First-principles data

MoSi2 [I4/mmm], C11b structure, under a constant hydrostatic pressure of 8 GPa, in tension along [001], other stresses relaxed, stress and strain counted from the hydrostatic state / r2SCAN / Mo-Si bond length (most elongated bond of this type) under a tensile strain of 0% 2.592 Å / Mo-Si bond length (most elongated bond of this type) under a tensile strain of 1% 2.619 Å / Mo-Si bond length (most elongated bond of this type) under a tensile strain of 2.5% 2.660 Å / Mo-Si bond length (most elongated bond of this type) under a tensile strain of 5% 2.731 Å / Mo-Si bond length (most elongated bond of this type) under a tensile strain of 7.5% 2.804 Å / Mo-Si bond length (most elongated bond of this type) under a tensile strain of 10% 2.879 Å